Crystal; System; Method; Remark; Result
bare TiSi2 (C54) (001); "tetrakis(dimethylamido)hafnium adsorbed on a full inhibitor layer of butylphosphonic acid (bound by BuPO3H2 → PC4H10O3* + H*; 3.8 per nm²), 1.57 nm² supercell"; r²SCAN+rVV10; the slab has a lower form; "d(H_mol···O_inh), shortest 2.46 Å; Δz of the precursor's Hf from the undisturbed layer's top heavy atom, positive above it 0.8 Å; Bader charge of the adsorbate 0.02 e"
amorphous Si3N4 with 4.3 NH2 and 4.3 NH per nm²; "tetrakis(dimethylamido)molybdenum adsorbed on a full inhibitor layer of acetic acid (bound by AcOH + NH2* → C2H3O2* + NH3; 4.3 per nm²), 1.16 nm² cell"; r²SCAN+rVV10; "one patch of a glass that a learned potential made; the slab has a lower form"; "d(H_mol···O_inh), shortest 2.46 Å; Δz of the precursor's Mo from the undisturbed layer's top heavy atom, positive above it 2.4 Å; Bader charge of the adsorbate 0.02 e"